DFT results

the RPA on formation and cohesion (on r²SCAN's orbitals) gives chalcopyrite As2BeSi (remark: from grey As) a formation energy from exact exchange plus RPA correlation (EXX+RPA) of -0.32 eV/atom.

the RPA on formation and cohesion (on r²SCAN's orbitals) gives Mn7Fe (space group Im-3m) (remark: from α-Mn) a formation energy from exact exchange plus RPA correlation (EXX+RPA) of 0.089 eV/atom.